r²SCAN run on amorphous InGaZnO4 with a low mass density of 5.53 g cm⁻³, O atom (bonded to 3 Ga; 2.79 Å from the defect) at an O vacancy holding one H (charge +1; as H on metal; the missing O was bonded to 1 In, 1 Ga and 1 Zn; nearest metals Zn at 1.9 Å, In at 2.1 Å, Ga at 2.7 Å, Zn at 3.4 Å and Zn at 3.4 Å) (remark: such values missed their lab check; a learned potential made the glass; includes a lasting rearrangement of the glass) finished: oxygen-17 quadrupolar coupling C_Q = -3.53 MHz, asymmetry parameter of the nuclear quadrupole interaction = 0.63